PET-MAD-S 1.6 (machine-learned potential) gives the (001) surface of ZrPtPd2 (Cmcm) (9.2 Å film) a surface energy of 1.79 J/m2. DFT (PBEsol) gives Sn$_2$Ca$_2$Ba$_2$AsP$_3$ (Cm) a volume of 27.9 Å³/atom. r2SCAN+SOC predicts that a (001) slab of Zn$_2$Au$_2$Ti (Cmcm) (film thickness 8.6 Å) has a surface energy of 1.34 J/m2. HSE06+D3(BJ) gives Mo$_2$SSe$_2$Te (P-6m2) a calculated widest gap near the Fermi level of 0.525 eV and a calculated gap between filled and empty levels of 0.525 eV. DFT (PBEsol) gives a (101) slab of Al$_4$CuMo (P4/mmm) (film thickness 16.9 Å) a surface energy of 1.45 J/m2. DFT (r2SCAN) gives Fe$_{\mathrm{Al}}$ (site 1 of 2) in Al$_2$NiRh (P4/mmm) (1 of 12 replaced) a lattice constant a of 4.013 Å, a lattice constant c of 9.399 Å, a mean distance from the doped site to its 14 nearest neighbours of 2.716 Å and a change in volume per atom of -0.064 %. DFT (r2SCAN) predicts that a (11-20) slab of ordered Cd$_{0.8}$Zn$_{0.2}$S (R3m) (film thickness 8.1 Å) has an ionization energy of 6.28 eV. DFT (r2SCAN) predicts that InAgAu (I4mm) has a calculated band gap of 0.00 eV.